First-principles data

| Crystal | Symmetry | Case | Functional | Remark | Result | experiment |
|---|---|---|---|---|---|---|
| TiZr3Rh4 | Pmmm, orthorhombic | at the lattice parameters of TiZr3Co4 | PBEsol | - | theoretical VBM–CBM gap 0.00 eV | - |
| SrLi4Ge3 | P4/mmm, tetragonal | - | SevenNet-0 (machine-learned potential) | doubtful: it relaxed to a cell whose proportions differ from the given one's by over 8% | lowest optical phonon frequency at Γ (imaginary shown as negative) 47.49 cm-1 | - |
| V5Fe | Cmmm, orthorhombic | - | HSE06 | - | electronic DOS in a window of about ±0.2 eV centered on the Fermi energy 0.733 states/eV per atom | - |
| Hg2Mg5S4Se3 | R3m, rhombohedral | - | r2SCAN | - | volume per atom 25.1 Å3/atom | - |
| MgSc2Rh | P4/mmm | - | PBEsol | without LO-TO splitting | ω_max(Γ) 241 cm-1 | - |
| C6H2Br4 | P21/c, monoclinic | - | MS-B86bl | doubtful: it includes the strain energy of another functional's geometry | heat of formation 0.11 eV atom⁻¹ | - |
| YGa2AlN4 | C2/m, monoclinic | - | PET-OMat-S (machine-learned potential) | - | lowest optical phonon frequency at Γ (imaginary shown as negative) 40.31 cm-1 | - |
| C15 ScNi2 | - | P = 10 GPa | PBEsol | - | electronic DOS in a window of about ±0.2 eV centered on the Fermi energy 0.652 states/eV per atom | - |
| ZrPdAg | I4mm, tetragonal | - | WC | - | volume per atom 17.6 Å3/atom | - |
| LiTlTiF6 | P312 | - | BLYP | doubtful: it includes the strain energy of another functional's geometry | heat of formation -3.12 eV atom⁻¹ | - |
| CsInTe2 | Ama2, orthorhombic | - | HSE06 | - | theoretical VBM–CBM gap 2.31 eV | CsInTe2 (I4/mcm): band gap = 2.16 eV |
| V5Re6Si | Cmmm | - | MACE-MPA-0 (machine-learned potential) | - | bulk elastic modulus 330 GPa | - |
| GeAs2Te4 | R3m | R3m order with 30% unlike pairs | r2SCAN+rVV10 | - | volume per atom 27.9 Å3/atom | - |
| lead borophosphate | P3121, trigonal | (10-10) plane strained biaxially by +1.2% | PBEsol | - | 50th-percentile optical transition energy 8.832 eV; E_strain 1.876 meV atom⁻¹; half-trace of the in-plane stress tensor (compression negative) 2.326 GPa | - |
| Ga2TeSe | P3m1, trigonal | 33% unlike-species pairs, P3m1 ordering | HSE06+D3 | - | volume per atom 27.9 Å3/atom | - |
| Ti4MoGeSi2 | Imm2, orthorhombic | - | PBEsol | - | volume per atom 14.7 Å3/atom | - |
| KBiZr2O6 | R3, rhombohedral | - | HSE06+BSE | - | 50th-percentile optical transition energy 6.831 eV | - |
| Ba3Mg6Pt3Ag2Au | Fmm2, orthorhombic | (010) in-plane biaxial strain of +3%, no out-of-plane cell relaxation | r2SCAN+SOC | doubtful: the average over energy may be far from the value at the Fermi level itself, and can even change the other way | electronic DOS in a window of about ±0.4 eV centered on the Fermi energy 0.427 states/eV per atom | - |
| GeSeTe | Immm, orthorhombic | P = 1.5 GPa | r2SCAN+D3(BJ) | - | lattice parameter a 3.717 Å; lattice constant b 7.605 Å; unit-cell edge length c 12.16 Å; crystal density 5.395 g/cm3; average nearest-neighbor distance 2.466 Å; shortest Te nearest-neighbour distance 2.587 Å | GeSeTe (β) at ambient pressure: density = 5.2 g/cm³ (after shock compression) |
| Ru3CuAl2 | P3m1, trigonal | - | MACE-MPA-0 (machine-learned potential) | without LO-TO splitting | ω_max(Γ) 301 cm-1 | - |
| In4PAsSb2 | Aem2 | - | PET-OMAD-S (machine-learned potential) | - | volume per atom 30.4 Å3/atom | - |
| Ca2Cu2ZnO2S2 | I4/mmm, tetragonal | - | PBEsol | - | hole effective mass (harmonic mean over directions) 0.693 m0 | - |
| C8H8N2O2 | C2/c, monoclinic | P = 3 GPa | OFR2 | - | conduction-band effective mass 1.64 m0 | - |
| TaZn2 | Fd-3m | - | r2SCAN+rVV10 | - | volume per atom 14.4 Å3/atom | - |